| compound | symmetry | method | remark | net magnetization [μB per atom] |
|---|---|---|---|---|
| hexagonal TaTbB4 | P6/mmm, #191 | GGA-PBE | 4f moments left out | 0.0 |
| monoclinic Sr2AsF | P21/c, #14 | r²SCAN | - | 0.0 |
| VO(PO4) | C2 | r²SCAN+rVV10 | - | 0.0 |
| cubic Cs2NaYF6 (cesium sodium yttrium fluoride) | Fm-3m, #225 | GGA-PBE | - | 0.0 |
| orthorhombic AgXeF4 | Pmna, #53 | r²SCAN | - | 0.0 |
| Sm5CuBi3 | P63/mcm | r²SCAN | 4f moments left out; the magnetic order is undecided | 0.0 |
| Ge2Si7Cl | R-3m | r²SCAN+rVV10 | - | 0.0 |
| rhombohedral TlLiO2 | R-3m, #166 | r²SCAN | - | 0.0 |
| trigonal La3CaLiGe3 | P-31m, #162 | r²SCAN | - | 0.0 |
| monoclinic GeAsH3Br4 | P21, #4 | r²SCAN+D4 | - | 0.0 |
| cubic Pt2MgU | Fm-3m, #225 | r²SCAN | - | 0.0 |
| tetragonal BiPbPd6 | P4/mmm, #123 | r²SCAN | - | 0.0 |
| YAgSe2 | P-421m | r²SCAN+rVV10 | - | 0.0 |
| Y2Mg5Pt5Sn3 | P3m1 | GGA-PBE | - | 0.0 |
| cubic rubidium hexafluorogermanate | - | r²SCAN | - | 0.0 |
| trigonal Ba2RaSb2 | P-3m1, #164 | r²SCAN | - | 0.0 |